Simulation summary

r2SCAN+rVV10 predicts that YBr3 (yttrium bromide) in #148 (at 300 K) has a phonon thermal conductivity of 0.89 W m-1 K-1, a κ_L (isotopically pure) of 0.90 W m-1 K-1, a κ_L at 100 nm grain size of 0.75 W m-1 K-1, a lattice component of thermal diffusivity of 0.76 mm²/s, a C_V per unit volume of 1.17 MJ/(m³ K) and a heat-capacity-weighted mean anharmonic linewidth relative to frequency (%) of 2.7.